Calculated properties

[harmonic transition-state theory on optB88-vdW//rev-vdW-DF2] the reaction CH3C(CH3)O* → CH3C(CH2)O* + H* on Cu(111) (remark: the same calculation in rev-vdW-DF2 missed its lab check on barriers): log10 of the forward rate constant in s⁻¹ at 200 °C = 3.0, log10 of the forward rate constant in s⁻¹ at 300 °C = 4.6, log10 of the forward rate constant in s⁻¹ at 400 °C = 5.7, log10 of the site-normalized backward rate constant in s⁻¹ at unit coverages, 300 °C = 8.3, log10 of the reaction probability per gas-surface collision at 300 °C = -7.5
[ωB97M-V/SMD//B3LYP-D4 with no outer waters and a literature proton hydration energy] [V(H2O)6]³⁺(aq) ⇌ [V(OH)(H2O)5]²⁺(aq) + H⁺(aq) (remark: this method missed its lab check; the method's mean absolute error on like measurements is 4.1 log units): pK_a at 25 °C = -7.5, ΔG° of reaction at 25 °C = -42.7 kJ/mol
[r2SCAN] InGaZnO4 in the amorphous state, In atom (bonded to 6 O; 2.80 Å from the defect) at interstitial H (charge -1; as a hydroxyl; nearest metals Zn at 2.4 Å, Ga at 2.7 Å, In at 2.8 Å, In at 2.9 Å and Zn at 3.3 Å) (remark: such values missed their lab check, which had only other elements; a learned potential made the glass; metals trap two of the electrons, and in HSE06 such forms are almost never as stable as charge +1; includes a lasting rearrangement of the glass): C_Q(¹¹⁵In) = 151 MHz, EFG asymmetry parameter η = 0.82
[ωB97M-V//PBE0-D3(BJ)] gas-phase reaction Ru(allyl)2(CO)2 + H2 → Ru(allyl)H(CO)2 + propene (remark: not checked against measurements): enthalpy of reaction at 298 K = 24.8 kJ/mol, reaction free energy at 298 K and 1 bar = 1 kJ/mol, reaction free energy at 500 K and 1 bar = -15 kJ/mol, reaction free energy at 700 K and 1 bar = -29 kJ/mol
[B2GP-PLYP-D3(BJ)//ωB97X-D3(BJ)] gas-phase dissociative electron attachment e⁻ + SnCl(OEt) → SnCl⁻ + OEt (remark: not checked against measurements; a structure keeps a stray imaginary mode): Eth (thermochemical, 0 K) = 2.22 eV
[r2SCAN+rVV10] ZrO2:Ti (Pca2₁, Ti on 6.25% of cation sites), on a (111) polar-phase template at +2% epitaxial strain, in its own energetically favored orientation, one Zr30Ti2O64 quasirandom configuration: cell volume normalized per cation site = 34.42 Å^3, mean of the two in-plane normal stresses (positive in tension) = 5.0 GPa
[PBEsol on r2SCAN+rVV10 geometries] N-doped 180° (010) domain wall (N on the O site) in the polar orthorhombic Pca2_1 phase of HfO2, with the tetragonal pattern reversed and the polar layers in register, which is locally Pbca, at +1% biaxial strain across the polar axis, charge -1, defect at (0.25, 0.75, 0.25) of the non-polar parent's cell, 3-fold O site, one defect per 53 Å² of wall, wall moving with oxygen crossing the cation plane (remark: not checked against measurements; uncorrected for its images' field, which can attract the wall): Eb (wall step through the defect, easier direction) = 0.826 eV, energy barrier for the DW to step through the point defect, hard direction of motion = 0.880 eV, maximum cumulative energy rise as the domain wall passes the defect, easier direction = 0.897 eV, largest overall uphill energy for the domain wall to get past the defect, harder of the two directions = 0.932 eV
[PBEsol on HSE06 geometries] monoclinic HfO2, iron at an interstitial site, charge +3, spin 3/2, about Ci symmetry, nucleus: O with 4 Hf at 2.16 to 2.28 Å, 2.58 Å from the atom with the most spin, mean of 2 alike: ¹⁷O A_iso = -5.41 MHz, anisotropic part b of the ¹⁷O hyperfine interaction (A∥ = a_iso + 2b) = -2.62 MHz, ¹⁷O NQCC = 1.35 MHz, Voronoi spin population of the atom = 0.041 electrons
[PBEsol] Mo in Im-3m, surface step with line direction [010] on the (100) plane, mean for Mo atoms coordinated by 9 atoms within 3.25 Å, non-reconstructed (901) vicinal with single-height steps separating terraces of width 14.1 Å: outward displacement from the bulk position normal to the vicinal surface = -0.17 angstrom, average bond length change relative to bulk = -2.3 %, occupied d-band center relative to the Fermi level = -1.93 eV
[r2SCAN+rVV10] hydroxyl-terminated α-Al2O3(0001), 15.3 bridging OH per nm², reaction O-H* + AlCl3 → O-AlCl2* + HCl (first ligand exchange), 1.37 nm² supercell: q_Bader of the reacting H atom at the TS = 0.44 e, q_Bader of the reacting Al atom at the TS = 2.54 e, q_Bader of the reacting Cl atom at the TS = -0.52 e
[RPBE ΔSCF on r2SCAN+rVV10 geometries] bare Ru(0001) slab, Cl atom (in Cl3Ti; bonded to Ti, and to 2 Ru of the surface) of the adsorbed product of the step TiCl4 → TiCl3* + Cl*, θ = 0.99 nm⁻² (remark: not checked against measurements; the product may have lower forms): Cl 2p3/2 core-electron binding energy shift (ΔCEBE) relative to Cl bound to Ti in an isolated TiCl4 molecule once the adsorbate-free substrate's work function is added = -1.90 eV
[r2SCAN+rVV10] Hf0.5Zr0.5O2 in the tetragonal P42/nmc phase with 18.8% tin substitution on the cation sublattice, 0 GPa, Hf13Zr13Sn6O64 quasirandom supercell, single configuration: average effective coordination number of Sn = 5.7, average bond length of Sn = 2.064 angstrom, average effective coordination number of Hf = 6.2, average bond length of Hf = 2.121 angstrom, average effective coordination number of Zr = 6.3, average bond length of Zr = 2.139 angstrom
[rev-vdW-DF2//r2SCAN+rVV10] HF at the β-Si3N4(0001) surface with F and NH densities of 6.0 and 6.0 per nm², adsorbed as the whole molecule, 0.67 per square nanometre (remark: not checked against measurements): adsorption energy (negative if bound) = -0.31 eV
[B3LYP-D4/C-PCM] second transition state for HF-assisted hydrolysis of the Si–O bond in the SiO2 cluster model SiF3-OSiH3 in aqueous solution, 3 further explicit waters, etchant at 1 mol/L, associative path; at this point: 2 H transfers: Si–O(leaving group) distance = 1.664 angstrom, absolute value of the imaginary frequency = 390 cm^-1
[rev-vdW-DF2] atomic sulfur adsorbed on the silicon-terminated (111) surface of CoSi2, 2.0 S atoms per nm², energetically preferred site: greatest distance moved by a host atom = 0.18 angstrom, host deformation energy = 0.21 eV
[a collision-limit estimate on ωB97M-V//PBE0-D3(BJ)] gas-phase reaction [AlMe2(OH)]2 → 2 AlMe2(OH) (remark: not checked against measurements): log10(k∞,max/s⁻¹) at 200 °C = -4.7, log10(k∞,max/s⁻¹) at 300 °C = -0.4, log10(k∞,max/s⁻¹) at 400 °C = 2.7